Computed values

[DFT-PBEsol] MgCuAs (P63mc), (11-20) surface, 4.1 Å film: specific surface energy = 0.98 J/m²